Computed values

cubic LiF(100)/cubic MgSe(100) junction, lattice match 2 by r²SCAN+rVV10 -> work of separation per unit area 0.262 J/m², d_min (film–substrate) 2.14 Å, dipole-induced potential shift at the interface -2.02 eV
orthorhombic FeAs2(001)/tetragonal CuGaS2(101) junction by r²SCAN+rVV10 -> work of separation per unit area 1.27 J/m², d_min (film–substrate) 2.21 Å, dipole-induced potential shift at the interface -0.684 eV
cubic Pt(111)/cubic ScNi2(111) junction by r²SCAN+rVV10 -> work of separation per unit area 5.41 J/m², d_min (film–substrate) 2.58 Å, work function difference (Pt minus ScNi2) 2.06 eV
R-3m Ge4As2Te7(0001) on P4mm BaTiO3(110) by r²SCAN+rVV10 -> work of separation per unit area 0.336 J/m², d_min (film–substrate) 2.80 Å
hexagonal WC(10-11)/hexagonal Mg(0001) junction by r²SCAN+rVV10 -> work of separation per unit area 2.53 J/m², d_min (film–substrate) 2.39 Å, work function difference (WC minus Mg) 0.315 eV
cubic Ag(111)/tetragonal Ba2OTe(001) junction by r²SCAN+rVV10 (remark: this method failed a lab check: work of separation) -> work of separation per unit area 0.690 J/m²
trigonal HfS2(0001)/cubic KBr(100) junction by r²SCAN+rVV10 -> work of separation per unit area 0.216 J/m², d_min (film–substrate) 3.59 Å, dipole-induced potential shift at the interface 0.130 eV
Pm-3n Mo3Ga(100) on Im-3m W(100) by r²SCAN+rVV10 -> work of separation per unit area 5.66 J/m², d_min (film–substrate) 2.60 Å, work function difference (Mo3Ga minus W) -0.416 eV
tetragonal Na4OI2(001)/tetragonal AuI(001) junction by r²SCAN+rVV10 -> work of separation per unit area 0.163 J/m², d_min (film–substrate) 3.68 Å, dipole-induced potential shift at the interface -0.0380 eV
cubic BaO(100)/cubic VFeSb(100) junction, lattice match 2 by r²SCAN+rVV10 -> work of separation per unit area 1.73 J/m², d_min (film–substrate) 1.81 Å, dipole-induced potential shift at the interface -1.98 eV
P63/mmc Nb2GaC(0001) on R-3m RbErS2(0001) by r²SCAN+rVV10 (remark: this method failed a lab check: work of separation) -> work of separation per unit area 0.366 J/m²
cubic Au(100)/tetragonal Bi2O2Te(112) junction, lattice match 4 by r²SCAN+rVV10 (remark: this method failed a lab check: work of separation) -> work of separation per unit area 1.06 J/m²
cubic CaTe(100)/trigonal CaMg2Sb2(10-11) junction by r²SCAN+rVV10 -> work of separation per unit area 0.584 J/m², d_min (film–substrate) 2.80 Å, dipole-induced potential shift at the interface -0.278 eV
hexagonal WC(11-20)/orthorhombic ScAlN2(100) [wurtzite (11-20)] junction, lattice match 2 by r²SCAN+rVV10 (remark: this method failed a lab check: work of separation) -> work of separation per unit area 2.58 J/m²
cubic CdS(111)A/rhombohedral Ga2O3(0001) junction by r²SCAN+rVV10 -> work of separation per unit area 1.01 J/m², d_min (film–substrate) 2.29 Å, dipole-induced potential shift at the interface -0.716 eV
Pm-3m HfIr3(100) on P6/mmm TiB2(10-12) by r²SCAN+rVV10 -> work of separation per unit area 5.40 J/m², d_min (film–substrate) 2.11 Å, work function difference (HfIr3 minus TiB2) 1.69 eV